{"compound": "Sn4Rh5CoZr4", "space_group": "Pm, No. 6", "method": "PBEsol", "magnetic moment [μ_B/atom]": 0.11}
{"compound": "Al4Fe3Mn2", "space_group": "P-3m1, No. 164", "system": "at 12 GPa", "method": "rVV10", "magnetic moment [μ_B/atom]": 0.66}
{"compound": "Ag2Ni2CoRh", "space_group": "Cm, No. 8", "method": "PBEsol", "magnetic moment [μ_B/atom]": 0.59}
{"compound": "Rh2NbMn", "space_group": "P4/mmm, No. 123", "method": "PBEsol", "magnetic moment [μ_B/atom]": 0.97}
{"compound": "Co2AuSn", "space_group": "P4/mmm", "system": "-1% biaxial strain in the (100) plane", "method": "PBEsol+SOC", "magnetic moment [μ_B/atom]": 0.30}
{"compound": "Heusler Co2MnGe", "method": "r²SCAN", "magnetic moment [μ_B/atom]": 1.26, "lab value": "saturation moment per atom 1.27 μB (magnetisation measurement)"}
{"compound": "ZnNi2Pd", "space_group": "P4/mmm, No. 123", "method": "PBEsol+SOC", "magnetic moment [μ_B/atom]": 0.27}
{"compound": "ReU3O12", "space_group": "Im-3m, No. 229", "system": "+2.25% biaxial strain in the (110) plane", "method": "PBEsol", "magnetic moment [μ_B/atom]": 0.04}
{"compound": "γ′-Ni3Al", "space_group": "Pm-3m", "system": "+2% biaxial strain in the (001) plane", "method": "r²SCAN", "magnetic moment [μ_B/atom]": 0.22, "lab value": "unstrained Ni3Al (L12, Pm-3m): saturation moment per atom 0.0575 μB"}
{"compound": "lithium nickel oxide", "space_group": "C2/c, No. 15", "method": "MS-PBEl", "magnetic moment [μ_B/atom]": 0.25}
{"compound": "SnCoAg2S4", "space_group": "I-4, No. 82", "system": "-0.5% biaxial strain in the (001) plane", "method": "r2SCAN+rVV10", "magnetic moment [μ_B/atom]": 0.00}
{"compound": "CdCr2C", "space_group": "Cm, No. 8", "system": "spins up-up-down", "method": "r²SCAN", "remark": "doubtful", "magnetic moment [μ_B/atom]": 0.15}
{"compound": "Cu2Ni9Fe", "space_group": "P4/mmm, No. 123", "system": "-1.2% uniaxial strain along [001]", "method": "r²SCAN", "magnetic moment [μ_B/atom]": 0.72}
{"compound": "CoIrMnGe", "space_group": "F-43m, No. 216", "method": "HSE06", "magnetic moment [μ_B/atom]": 1.29}
{"compound": "IrNdSb", "space_group": "I4_1md, No. 109", "system": "at 3 GPa", "method": "PBEsol+SOC", "magnetic moment [μ_B/atom]": 1.03}
{"compound": "MnPt4Ni5", "space_group": "P4/m", "method": "optB88-vdW", "magnetic moment [μ_B/atom]": 0.68}
{"compound": "iron antimonate", "space_group": "I4_1md, No. 109", "system": "-2.4% biaxial strain in the (001) plane", "method": "PBEsol", "magnetic moment [μ_B/atom]": 0.00}
{"compound": "ordered Fe3Al0.75Ga0.25", "space_group": "Imm2, No. 44", "system": "spins alternating (010) planes", "method": "r²SCAN", "magnetic moment [μ_B/atom]": 0.03}
{"compound": "NiNb3O8", "space_group": "Cm, No. 8", "method": "OFR2", "magnetic moment [μ_B/atom]": 0.16}
{"compound": "NbCrSr2O6", "space_group": "C2/m, No. 12", "system": "spins alternating (001) planes", "method": "mTASK", "magnetic moment [μ_B/atom]": 0.00}
{"compound": "Pt6FeCr", "space_group": "P4/mmm, No. 123", "method": "LDA (VWN)", "magnetic moment [μ_B/atom]": 0.89}
{"compound": "chromium(II) chloride", "space_group": "P2_1, No. 4", "method": "HSE06", "magnetic moment [μ_B/atom]": 0.00}
{"compound": "MnRb2Br4", "space_group": "Fmmm, No. 69", "system": "+2% uniaxial strain along [001], other dimensions held", "method": "r²SCAN", "magnetic moment [μ_B/atom]": 0.00}
{"compound": "VMoSeTe3", "space_group": "P3m1, No. 156", "method": "PBEsol+SOC", "magnetic moment [μ_B/atom]": 0.14}
{"compound": "InCu2AuCo2", "space_group": "P3m1, No. 156", "method": "MS-B86bl", "magnetic moment [μ_B/atom]": 0.50}
{"compound": "CrLiSe2", "space_group": "R-3m, No. 166", "method": "r²SCAN", "magnetic moment [μ_B/atom]": 0.75}
{"compound": "FeCuBr2I2", "space_group": "P1, No. 1", "system": "+1% biaxial strain in the (001) plane", "method": "r²SCAN", "magnetic moment [μ_B/atom]": 0.00}
{"compound": "FeLiI4", "space_group": "P2/m, No. 10", "method": "PBEsol+SOC", "magnetic moment [μ_B/atom]": 0.75}
{"compound": "ErRbS2", "space_group": "R-3m, No. 166", "system": "at 6 GPa", "method": "PBEsol", "magnetic moment [μ_B/atom]": 0.75}
{"compound": "ReMoNb2S8", "space_group": "P3m1, No. 156", "method": "LDA", "magnetic moment [μ_B/atom]": 0.00}
{"compound": "Fe2RuV", "space_group": "P4/mmm, No. 123", "method": "revTPSS", "remark": "doubtful", "magnetic moment [μ_B/atom]": 0.66}
{"compound": "Bi2MnBaO8", "space_group": "C2/m, No. 12", "method": "PBEsol", "magnetic moment [μ_B/atom]": 0.25}